otherwise H-terminated Ge(110), reaction C2H4(g) → C2H4* (addition to dangling bonds; one C atom bonds to each site) at two top atoms that face each other across a trough (bare Ge and bare Ge), 1.36 nm² cell; HSE06-D3(BJ)//r²SCAN+rVV10 (remark: not checked against measurements); E$_{ads}$ before reaction (negative = bound): -0.63 eV; reaction energy with the separated reactants as the zero of energy, to the product: -2.30 eV
alpha-cristobalite SiO$_2$ (101) surface bearing 4.9 F per square nanometre, ligand transfer F* + CCl4 → Cl* + CFCl3, which hands Cl to a top Si atom (originally bonded to 3 O and 1 F), 1.63 nm² cell; HSE06-D3(BJ)//r²SCAN+rVV10 with a ωB97M-V cluster correction (remark: not checked against measurements); E$_{ads}$ before reaction (negative = bound): -0.38 eV; E$_{rxn}$, isolated reactants to isolated products: 0.27 eV; reaction energy to the adsorbed products, referenced to the separated reactants, excluding desorption: -0.08 eV; ΔE$_{des}$ of the gaseous product: 0.35 eV
4H-SiC(0001) with one OH on each top Si atom, reaction O-H* + Ti(NMe2)4 → O-Ti(NMe2)3* + HNMe2 (first ligand exchange), 0.98 nm² cell; HSE06-D3(BJ)//r²SCAN+rVV10 (remark: not checked against measurements; on the hexagonally stacked one of this polytype's two terraces); E$_{ads}$ before reaction (negative = bound): -0.74 eV; energy of reaction between isolated reactants and isolated products: -1.09 eV; reaction energy to the adsorbed product state, referenced to the separated reactants, before desorption: -0.68 eV
(110) face of In$_{0.5}$Ga$_{0.5}$As with no preadsorbed species, etch step *Ga + *AsH2 + HF(g) → *Ga-F + AsH3(g) (HF turning AsH2 into AsH3, with its F going to Ga; once the site has reacted with 2 HF), 1.46 nm² cell; rev-vdW-DF2//r²SCAN+rVV10 (remark: not checked against measurements; the alloy is an ordered stand-in); adsorption energy E$_{ads}$ before reaction (negative = exothermic): -0.50 eV; E(separated products) − E(separated reactants): 0.57 eV; E(adsorbed products) − E(separated reactants): -0.10 eV